Within MS0, silver indium antimonide (AgIn6Sb) in P4/mmm, no. 123 is found to have a mean density of states in a window of roughly ±0.2 eV centred on EF of 0.435 states/eV per atom.
Within HSE12s, Pb3O4 (trilead tetraoxide) in Pbam, no. 55 (under biaxial strain of +1% in the (001) plane, other dimensions fixed) is found to have an average electron effective mass of 0.48 mₑ.
ordered Sn0.5Ge0.2Si0.3 in Imm2, no. 44 was studied in r2SCAN meta-GGA, where its V/N equals 27.7 Å3/atom.
barium copper antimonide (BaCu4Sb2) in R-3m, no. 166 was studied in r2SCAN meta-GGA, where its mean density of states in a window of roughly ±0.2 eV centred on EF equals 0.306 states/eV per atom.
Within DFT-LDA, intermetallic Mn2CoPd in P4/mmm, no. 123 is found to have a net magnetic moment μ of 2.16 μB per atom.
ordered Ga0.5Al0.5Se in P-6m2, no. 187 (under biaxial strain of -3% in the (0001) plane, other dimensions fixed) was studied in HSE06+D3, where its computed E_gap equals 2.08 eV.
MnB (manganese monoboride) in Cmcm, no. 63 (under biaxial strain of +2% in the (001) plane) was studied in DFT (PBEsol), where its mean density of states in a window of roughly ±0.2 eV centred on EF equals 0.579 states/eV per atom, its Fermi-surface average of vF equals 2.821 10⁵ m/s, its spin polarization P close to the Fermi level equals 17.24 %, its highest spin moment of any atom equals 1.671 μ_B, its strain energy per atom equals 10.18 meV per atom and its direction-averaged in-plane stress σip (positive for tension) equals 10.03 GPa.
lutetium scandium oxide (Lu3ScO6) in R-3, no. 148 was studied in r2SCAN meta-GGA, where its hole effective mass mh* harmonically averaged over directions equals 1.601 mₑ.
Within PET-MAD-S 1.6 (machine-learned potential), Ti2Te in P63/mmc is found to have a C44 of 75.67 GPa, a Hill-averaged Poisson ratio of 0.246, a polycrystalline P-wave velocity of 5.417 km s⁻¹, an isotropic aggregate VS of 3.144 km s⁻¹ and a Debye temperature from elastic constants of 382.1 K.
Within HSE06 hybrid DFT, lanthanum scandium aluminum oxide (LaScAl2O6) in P-3m1, no. 164 (+1.5% uniaxial deformation along [11-20]) is found to have a computed E_gap of 5.07 eV.
ZrGe2 (zirconium digermanide) in P6/mmm, no. 191 was studied in r2SCAN meta-GGA, where its E_f equals -0.10 eV atom⁻¹.
HMnOI in Pmc21, no. 26 was studied in r2SCAN+rVV10, where its net magnetic moment μ equals 0.00 μB per atom.